[Ba(C₄H₅O₆)(H₂O)₈]⁺ cation in water, tricapped trigonal prismatic, singlet, ligand bound by 1 carboxyl O, protonated at alcohol O ×2 and carboxyl O; ligand, in any protonation state: L-tartrate by B3LYP-D4/C-PCM with no outer waters -> highest harmonic wavenumber 3850 cm-1
[Ni(C₂H₃O₂)₃(H₂O)₃]⁻ dissolved in water, octahedral, triplet, ligand bound by 3 carboxyl O; ligand, in any protonation state: acetate by B3LYP-D4/C-PCM with no outer waters -> highest harmonic wavenumber 3804 cm-1
aqueous [Zr(C₄H₄O₄)(OH)₂(H₂O)₂] complex, distorted octahedral, singlet, ligand bound by 2 carboxyl O; ligand, in any protonation state: succinate by B3LYP-D4/C-PCM with no outer waters -> highest harmonic wavenumber 3845 cm-1